compound	space group	case	functional	remark	result
elemental silicon	Fd-3m	ordered alloy formed by replacing 1 out of every 32 Si atoms with As, neutral Si31As cell of symmetry I-43m, in shear on (111) along [11-2], other stresses relaxed	r2SCAN	-	τ_true(γ = 1.4%) 0.60 GPa; τ_true(γ = 3.5%) 1.49 GPa; τ_true(γ = 7%) 2.68 GPa; τ_true(γ = 10.5%) 4.01 GPa; τ_true(γ = 14%) 5.41 GPa; τ_true(γ = 17.5%) 6.64 GPa
elemental ruthenium	P6_3/mmc	under a constant hydrostatic pressure of 4 GPa, in shear on (0001) along [1-100], other stresses relaxed, stress and strain counted from the hydrostatic state	PBEsol	-	τ_true(γ = 1.4%) 2.98 GPa; τ_true(γ = 3.5%) 7.35 GPa; τ_true(γ = 7%) 13.9 GPa; τ_true(γ = 10.5%) 18.2 GPa; τ_true(γ = 12.2%) 19.2 GPa; τ_true(γ = 14%) 18.9 GPa
aluminium nitride	P6_3mc	ordered alloy formed by replacing 1 out of every 8 Al atoms with Mg, wurtzite structure, neutral Al7MgN8 cell of symmetry P3m1, in shear on (10-10) along [-12-10], other stresses relaxed	RPBE	-	τ_true(γ = 21%) 13.5 GPa; τ_true(γ = 24.5%) 13.0 GPa
zinc monoxide	P6_3mc	wurtzite structure, in shear on (11-20) along [0001], other stresses relaxed	PBEsol	-	τ_true(γ = 1.4%) 0.51 GPa; τ_true(γ = 3.5%) 1.27 GPa; τ_true(γ = 7%) 2.54 GPa; τ_true(γ = 10.5%) 3.80 GPa; τ_true(γ = 14%) 5.06 GPa; τ_true(γ = 17.5%) 6.32 GPa
nickel monoaluminide	Pm-3m	in shear on (123) along [11-1], other stresses relaxed	PBEsol	-	τ_true(γ = 1.4%) 0.74 GPa; τ_true(γ = 3.5%) 1.93 GPa; τ_true(γ = 7%) 4.05 GPa; τ_true(γ = 10.5%) 6.13 GPa; τ_true(γ = 14%) 7.91 GPa; τ_true(γ = 17.5%) 9.44 GPa
carborundum	F-43m	in shear on (111) along [11-2], other stresses relaxed	r2SCAN	-	τ_true(γ = 42%) 33.0 GPa; τ_true(γ = 45.5%) 33.1 GPa; τ_true(γ = 49%) 32.6 GPa; τ_true(γ = 52.5%) 29.4 GPa
gold	Fm-3m	in shear on (111) along [11-2], other stresses relaxed	r2SCAN	so low a stress is rough, and there may be a later peak	τ_true(γ = 17.5%) 0.36 GPa
indium monophosphide	F-43m	ordered alloy formed by replacing 1 out of every 8 P atoms with S, neutral In8P7S cell of symmetry F-43m, in shear on (111) along [11-2], other stresses relaxed	PBEsol	-	τ_true(γ = 42%) 2.22 GPa
cadmium(II) telluride	F-43m	in shear on (111) along [11-2], other stresses relaxed	RPBE	-	τ_true(γ = 21%) 1.46 GPa; τ_true(γ = 24.5%) 1.59 GPa; τ_true(γ = 28%) 1.71 GPa; τ_true(γ = 31.5%) 1.81 GPa; τ_true(γ = 35%) 1.90 GPa; τ_true(γ = 38.5%) 1.98 GPa
zirconium boride	P6/mmm	AlB2-type structure, in shear on (11-22) along [-1-123], other stresses relaxed	RPBE	-	τ_true(γ = 21%) 32.7 GPa; τ_true(γ = 24.5%) 35.9 GPa; τ_true(γ = 28%) 38.0 GPa; τ_true(γ = 31.5%) 38.6 GPa; τ_true(γ = 35%) 38.3 GPa; τ_true(γ = 38.5%) 37.8 GPa
trisilicon tetranitride	P6_3/m	β-Si3N4-type structure, in shear on (10-10) along [-12-10], other stresses relaxed	RPBE	-	τ_true(γ = 21%) 21.4 GPa; τ_true(γ = 24.5%) 24.5 GPa; τ_true(γ = 25.4%) 25.3 GPa; τ_true(γ = 25.8%) 25.4 GPa
germanium	Fd-3m	in shear on (110) along [001], other stresses relaxed	r2SCAN	-	τ_true(γ = 1.4%) 0.93 GPa; τ_true(γ = 3.5%) 2.32 GPa; τ_true(γ = 7%) 4.56 GPa; τ_true(γ = 10.5%) 6.64 GPa; τ_true(γ = 14%) 8.52 GPa; τ_true(γ = 17.5%) 10.3 GPa
titanium disilicide	Fddd	C54 structure, axes b < a < c, in shear on (011) along [01-1], other stresses relaxed	r2SCAN	past the first instability in r2SCAN	τ_true(γ = 21%) 21.8 GPa; τ_true(γ = 24.5%) 22.6 GPa; τ_true(γ = 28%) 22.4 GPa; τ_true(γ = 31.5%) 21.8 GPa
nickel	Fm-3m	in shear on (110) along [1-10], other stresses relaxed	PBEsol	-	τ_true(γ = 1.4%) 0.96 GPa; τ_true(γ = 3.5%) 2.39 GPa; τ_true(γ = 7%) 4.49 GPa; τ_true(γ = 10.5%) 6.14 GPa; τ_true(γ = 14%) 7.22 GPa; τ_true(γ = 17.5%) 7.57 GPa
W	Im-3m	under a constant hydrostatic pressure of 8 GPa, in shear on (112) along [-1-11], other stresses relaxed, stress and strain counted from the hydrostatic state	RPBE	-	τ_true(γ = 1.4%) 2.25 GPa; τ_true(γ = 3.5%) 5.53 GPa; τ_true(γ = 7%) 10.4 GPa; τ_true(γ = 10.5%) 14.4 GPa; τ_true(γ = 14%) 17.0 GPa; τ_true(γ = 17.5%) 18.0 GPa
gallium sesquioxide	C2/m	β-gallia-type structure, axes b < c < a, β = 104°, in shear on (100) along [001], other stresses relaxed	PBEsol	-	τ_true(γ = 1.4%) 1.04 GPa; τ_true(γ = 3.5%) 2.63 GPa; τ_true(γ = 7%) 5.31 GPa; τ_true(γ = 10.5%) 7.99 GPa; τ_true(γ = 14%) 10.6 GPa; τ_true(γ = 17.5%) 13.0 GPa
carbon	Fd-3m	under a constant hydrostatic pressure of 4 GPa, in shear on (111) along [11-2], other stresses relaxed, stress and strain counted from the hydrostatic state	RPBE	-	τ_true(γ = 21%) 78.0 GPa; τ_true(γ = 24.5%) 84.2 GPa; τ_true(γ = 28%) 88.5 GPa; τ_true(γ = 31.5%) 90.7 GPa; τ_true(γ = 33.2%) 89.5 GPa
tantalum(III) nitride	Fm-3m	in shear on (110) along [1-10], other stresses relaxed	RPBE	in r2SCAN the structure is unstable, or nearly so, even before it's strained	τ_true(γ = 1.4%) 3.86 GPa; τ_true(γ = 3.5%) 8.87 GPa; τ_true(γ = 7%) 14.4 GPa; τ_true(γ = 10.5%) 17.7 GPa; τ_true(γ = 12.2%) 18.5 GPa; τ_true(γ = 14%) 18.7 GPa
iridium	Fm-3m	in shear on (111) along [-1-12], other stresses relaxed	r2SCAN	-	τ_true(γ = 1.4%) 3.04 GPa; τ_true(γ = 3.5%) 7.76 GPa; τ_true(γ = 7%) 15.5 GPa; τ_true(γ = 10.5%) 22.4 GPa; τ_true(γ = 14%) 27.8 GPa
Al3Sc	Pm-3m	L12 structure, in shear on (111) along [11-2], other stresses relaxed	PBEsol	-	τ_true(γ = 1.4%) 1.09 GPa; τ_true(γ = 3.5%) 2.62 GPa; τ_true(γ = 7%) 4.71 GPa; τ_true(γ = 10.5%) 5.98 GPa; τ_true(γ = 12.2%) 6.21 GPa; τ_true(γ = 13.1%) 6.24 GPa
lithium metatantalate	R3c	LiNbO3-type structure, in shear on (01-12) along [01-1-1], other stresses relaxed	RPBE	-	τ_true(γ = 9.6%) 6.49 GPa
elemental tantalum	Im-3m	in shear on (110) along [1-11], other stresses relaxed	PBEsol	-	τ_true(γ = 21%) 8.10 GPa; τ_true(γ = 22.8%) 8.05 GPa; τ_true(γ = 24.5%) 7.54 GPa
LiNbO3	R3c	LiNbO3-type structure, in shear on (01-12) along [01-1-1], other stresses relaxed	r2SCAN	-	τ_true(γ = 1.4%) 1.10 GPa; τ_true(γ = 3.5%) 2.72 GPa; τ_true(γ = 7%) 5.27 GPa; τ_true(γ = 10.5%) 7.61 GPa; τ_true(γ = 12.2%) 8.73 GPa; τ_true(γ = 14%) 9.62 GPa
gallium monoarsenide	F-43m	in shear on (001) along [100], other stresses relaxed	RPBE	-	τ_true(γ = 21%) 8.81 GPa; τ_true(γ = 24.5%) 9.70 GPa; τ_true(γ = 28%) 10.2 GPa; τ_true(γ = 31.5%) 9.88 GPa
Mo	Im-3m	in shear on (110) along [1-10], other stresses relaxed	r2SCAN	-	τ_true(γ = 17.5%) 18.8 GPa; τ_true(γ = 18.4%) 18.1 GPa; τ_true(γ = 19.2%) 17.4 GPa; τ_true(γ = 21%) 15.6 GPa
platinum	Fm-3m	in shear on (001) along [100], other stresses relaxed	r2SCAN	a lower, probably false magnetic state was set aside; so low a stress is rough, and there may be a later peak; sensitive to the electronic smearing	τ_true(γ = 5.2%) 1.43 GPa; τ_true(γ = 7%) 1.25 GPa; τ_true(γ = 10.5%) -0.71 GPa
copper	Fm-3m	in shear on (111) along [11-2], other stresses relaxed	PBEsol	-	τ_true(γ = 1.4%) 0.52 GPa; τ_true(γ = 3.5%) 1.19 GPa; τ_true(γ = 7%) 1.98 GPa; τ_true(γ = 10.5%) 2.41 GPa; τ_true(γ = 12.2%) 2.48 GPa; τ_true(γ = 14%) 2.49 GPa
boron monoarsenide	F-43m	in shear on (111) along [11-2], other stresses relaxed	PBEsol	-	τ_true(γ = 42%) 18.4 GPa; τ_true(γ = 45.5%) 18.4 GPa; τ_true(γ = 49%) 18.5 GPa; τ_true(γ = 52.5%) 18.3 GPa; τ_true(γ = 56%) 18.0 GPa
magnesium monoxide	Fm-3m	in shear on (111) along [-1-12], other stresses relaxed	RPBE	-	τ_true(γ = 1.4%) 1.28 GPa; τ_true(γ = 3.5%) 3.13 GPa; τ_true(γ = 7%) 5.89 GPa; τ_true(γ = 10.5%) 8.20 GPa; τ_true(γ = 14%) 9.99 GPa
silicon(IV) oxide	P3_121	α-quartz structure, in shear on (10-11) along [-12-10], other stresses relaxed	r2SCAN	the indices depend on the axes' setting, which may be turned 180° about c from the usual one	τ_true(γ = 36.4%) 19.4 GPa; τ_true(γ = 38.5%) 19.3 GPa; τ_true(γ = 42%) 18.5 GPa
Al	Fm-3m	in shear on (111) along [-1-12], other stresses relaxed	PBEsol	-	τ_true(γ = 1.4%) 0.44 GPa; τ_true(γ = 3.5%) 1.11 GPa; τ_true(γ = 7%) 2.24 GPa; τ_true(γ = 10.5%) 3.39 GPa; τ_true(γ = 14%) 4.34 GPa
cobalt disilicide	Fm-3m	fluorite-type structure, under a constant hydrostatic pressure of 4 GPa, in shear on (001) along [110], other stresses relaxed, stress and strain counted from the hydrostatic state	RPBE	-	τ_true(γ = 1.4%) 1.26 GPa; τ_true(γ = 3.5%) 3.12 GPa; τ_true(γ = 7%) 5.95 GPa; τ_true(γ = 10.5%) 8.03 GPa